Computed values

At the r²SCAN level, Zr on Ru's site in amorphous Ru50Ti50 (mean over sites) (remark: not checked against measurements; a learned potential made the glass) shows a substitution energy relative to bulk Zr and bulk Ru of 0.76 eV.
At the RPBE on rescaled rev-vdW-DF2 geometries level, a substitutional S atom in the top layer of Mo(111) (remark: the same calculation in rev-vdW-DF2 missed its lab check on pure metals) shows a S_Mo defect formation energy with chemical potentials from gas-phase H2S minus H2 for S and the elemental solid for Mo of -1.65 eV and a segregation energy ΔE_seg referenced to a like site 5.2 Å beneath the surface (negative values favour this site) of -3.62 eV.
At the RPBE on rescaled rev-vdW-DF2 geometries level, substitutional Rh at the Ti site 0.4 Å below the Si/Ti-terminated TiSi(210) surface (axes b < c < a) (remark: the same calculation in rev-vdW-DF2 missed its lab check on pure metals) shows a formation energy of substitutional Rh on the Ti site (referenced to the elemental solids) of -0.14 eV and a segregation energy ΔE_seg referenced to a like site 5.1 Å beneath the surface (negative values favour this site) of -1.24 eV.
According to rev-vdW-DF2, the TiN(100) surface with one Ti atom 4.2 Å below it replaced by I (remark: this method missed its lab check on pure metals) has a substitution energy of I for Ti (I referenced to gas-phase HI minus ½ H2, Ti to solid Ti) of 11.44 eV.
According to BEEF-vdW on rescaled rev-vdW-DF2 geometries, a single indium atom in place of Si in the top plane of the Mo/Si-terminated tetragonal MoSi2 (110) surface (In relaxes off the site) (remark: the same calculation in rev-vdW-DF2 missed its lab check on pure metals) has a substitution energy E_sub with InH3 gas minus 3/2 H2 as the In reservoir and solid Si as the Si reservoir of -1.59 eV and a segregation energy ΔE_seg referenced to a like site 4.5 Å beneath the surface (negative values favour this site) of -2.12 eV.
At the rev-vdW-DF2 level, In in place of one Ti atom 0.6 Å below the Si/Ti-terminated C54-TiSi2(131) surface (axes a < b < c, In relaxes off the site) (remark: this method missed its lab check on pure metals) shows a substitution energy E_sub with InH3 gas minus 3/2 H2 as the In reservoir and solid Ti as the Ti reservoir of 0.17 eV and a segregation energy ΔE_seg referenced to a like site 4.6 Å beneath the surface (negative values favour this site) of -1.50 eV.
According to r2SCAN+rVV10 on rescaled rev-vdW-DF2 geometries, Pt-for-N substitution at one site 0.8 Å below the N-terminated epsilon-TaN(10-11) surface (Pt relaxes off the site) (remark: the same calculation in rev-vdW-DF2 missed its lab check on pure metals) has a defect formation energy of substitutional Pt at N site, referenced to elemental solid Pt and gaseous NH3 minus 3/2 H2 of 1.17 eV and a segregation energy ΔE_seg referenced to a like site 4.8 Å beneath the surface (negative values favour this site) of -5.97 eV.
At the RPBE on rescaled rev-vdW-DF2 geometries level, F in place of one Al atom in the top plane of the Al-terminated NiAl(100) surface (remark: the same calculation in rev-vdW-DF2 missed its lab check on pure metals; the clean slab may be magnetic; metastable, as the impurity lies over 1 eV lower away from the site) shows a substitution energy of F for Al (F referenced to gas-phase HF minus ½ H2, Al to solid Al) of 1.95 eV.
At the RPBE on rescaled rev-vdW-DF2 geometries level, substitutional H at the Ta site 1.2 Å below the Si-terminated TaSi2(10-12) surface (H sits at the side of the vacancy, whose formation is included) (remark: the same calculation in rev-vdW-DF2 missed its lab check on pure metals; metastable, as the impurity lies lower away from the site) shows a substitution energy of H for Ta, H from gaseous ½ H2, Ta returned to solid Ta of 2.68 eV and a segregation energy ΔE_seg referenced to a like site 4.2 Å beneath the surface (negative values favour this site) of -1.32 eV.
According to RPBE on rescaled rev-vdW-DF2 geometries, substitutional Ta at the Si site 3.8 Å below the Co/Si-terminated CoSi2(110) surface (remark: the same calculation in rev-vdW-DF2 missed its lab check on pure metals) has a formation energy of substitutional Ta on the Si site (referenced to the elemental solids) of 0.46 eV.
According to rev-vdW-DF2, substitutional Sc at the Si site 1.6 Å below the Ni/Si-terminated NiSi(010) surface (axes b < a < c) (remark: this method missed its lab check on pure metals) has a formation energy of substitutional Sc on the Si site (referenced to the elemental solids) of -0.01 eV and a segregation energy ΔE_seg referenced to a like site 5.0 Å beneath the surface (negative values favour this site) of -0.30 eV.
At the r2SCAN+rVV10 on rescaled rev-vdW-DF2 geometries level, substitutional Sb at the Ti site 0.2 Å below the Si/Ti-terminated Ti5Si3(0001) surface (remark: the same calculation in rev-vdW-DF2 missed its lab check on pure metals; the slab may have a lower magnetic state; not fully relaxed) shows a substitution energy E_sub with SbH3 gas minus 3/2 H2 as the Sb reservoir and solid Ti as the Ti reservoir of -1.20 eV and a segregation energy ΔE_seg referenced to a like site 5.1 Å beneath the surface (negative values favour this site) of -2.61 eV.
According to r²SCAN, substitutional vanadium on an tungsten site in a-W39Si23N38 (mean over sites) (remark: not checked against measurements; a learned potential made the glass) has a substitution energy relative to bulk V and bulk W of -1.32 eV.
At the BEEF-vdW on rescaled rev-vdW-DF2 geometries level, substitutional Mn at a site 0.3 Å below the Ru(10-11) surface (remark: the same calculation in rev-vdW-DF2 missed its lab check on pure metals) shows an energy of substituting a free manganese atom for ruthenium, with the removed atom going to solid ruthenium of -3.56 eV and a segregation energy ΔE_seg referenced to a like site 4.4 Å beneath the surface (negative values favour this site) of -0.26 eV.
At the RPBE on rescaled rev-vdW-DF2 geometries level, Rh in place of one Al atom in the top plane of the Al-terminated γ-TiAl(110) surface (indices of the four-atom cell) (remark: the same calculation in rev-vdW-DF2 missed its lab check on pure metals) shows a formation energy of substitutional Rh on the Al site (referenced to the elemental solids) of -0.61 eV and a segregation energy ΔE_seg referenced to a like site 5.5 Å beneath the surface (negative values favour this site) of -0.02 eV.
According to BEEF-vdW on rescaled rev-vdW-DF2 geometries, substitutional Mg at the Zr site 4.6 Å below the Si-terminated ZrSi2(021) surface (axes c < a < b) (remark: the same calculation in rev-vdW-DF2 missed its lab check on pure metals) has a formation energy of substitutional Mg on the Zr site (referenced to the elemental solids) of 3.09 eV.
At the BEEF-vdW on rescaled rev-vdW-DF2 geometries level, the In_Sc defect in the topmost plane of the Sc-terminated (010) surface of ScSi (axes c < a < b, In relaxes off the site) (remark: the same calculation in rev-vdW-DF2 missed its lab check on pure metals; run without spin, though it may be magnetic) shows a substitution energy E_sub with InH3 gas minus 3/2 H2 as the In reservoir and solid Sc as the Sc reservoir of -0.29 eV and a segregation energy ΔE_seg referenced to a like site 4.8 Å beneath the surface (negative values favour this site) of -1.14 eV.
According to r2SCAN+rVV10 on rescaled rev-vdW-DF2 geometries, substitutional H at a site 5.4 Å below the Cu(100) surface (H sits at the side of the vacancy, whose formation is included) (remark: the same calculation in rev-vdW-DF2 missed its lab check on pure metals) has a substitution energy of H for Cu, H from gaseous ½ H2, Cu returned to solid Cu of 1.31 eV.
According to r2SCAN+rVV10 on rescaled rev-vdW-DF2 geometries, one zirconium atom incorporated on the cobalt sublattice of CoSi at 0.1 Å below the Co/Si-terminated (100) face (remark: the same calculation in rev-vdW-DF2 missed its lab check on pure metals; the slab may have a lower magnetic state; the clean slab may be magnetic) has a ΔE for host + Zr(s) → host with Zr replacing one Co + Co(s, ferromagnetic) of -0.01 eV.
According to r²SCAN, amorphous MoN with one Mo atom replaced by K (mean over sites) (remark: not checked against measurements; a learned potential made the glass) has a substitution energy relative to bulk K and bulk Mo of 2.97 eV.
At the BEEF-vdW on rescaled rev-vdW-DF2 geometries level, Sc in place of one Pd atom 4.5 Å below the Pd(111) surface (remark: the same calculation in rev-vdW-DF2 missed its lab check on pure metals) shows a formation energy of substitutional Sc on the Pd site (referenced to the elemental solids) of -3.76 eV.
According to RPBE on r2SCAN geometries, amorphous Ti35Al15N50 with one Ti atom replaced by Be (mean over sites) (remark: not checked against measurements; a learned potential made the glass) has a substitution energy relative to bulk Be and bulk Ti of 1.20 eV.
According to BEEF-vdW on rescaled rev-vdW-DF2 geometries, the Al/Ru-terminated (110) face of RuAl with one indium atom substituted at a top-layer aluminum site (remark: the same calculation in rev-vdW-DF2 missed its lab check on pure metals) has a substitution energy E_sub with InH3 gas minus 3/2 H2 as the In reservoir and solid Al as the Al reservoir of -1.32 eV and a segregation energy ΔE_seg referenced to a like site 4.2 Å beneath the surface (negative values favour this site) of -1.45 eV.
According to RPBE on r2SCAN geometries, amorphous Ti35Al15N50 with one Ti atom replaced by Ta (mean over sites) (remark: not checked against measurements; a learned potential made the glass) has a substitution energy relative to bulk Ta and bulk Ti of 1.13 eV.
At the PBEsol on r2SCAN geometries level, amorphous Ta4N5 with one Ta atom replaced by Sb (mean over sites) (remark: not checked against measurements; a learned potential made the glass) shows a substitution energy relative to bulk Sb and bulk Ta of 3.88 eV.
At the RPBE on r2SCAN geometries level, amorphous Cu50Zr50 with one Zr atom replaced by B (mean over sites) (remark: not checked against measurements; a learned potential made the glass; only 1 site gave a value) shows a substitution energy relative to bulk B and bulk Zr of 0.99 eV.
At the RPBE on rescaled rev-vdW-DF2 geometries level, substitutional Pd at a site 2.2 Å below the W(110) surface (remark: the same calculation in rev-vdW-DF2 missed its lab check on pure metals) shows a formation energy of substitutional Pd on the W site (referenced to the elemental solids) of 1.19 eV and a segregation energy ΔE_seg referenced to a like site 4.4 Å beneath the surface (negative values favour this site) of -0.06 eV.
At the PBEsol on r2SCAN geometries level, amorphous TiSi with one Ti atom replaced by Y (mean over sites) (remark: not checked against measurements; a learned potential made the glass) shows a substitution energy relative to bulk Y and bulk Ti of 0.55 eV.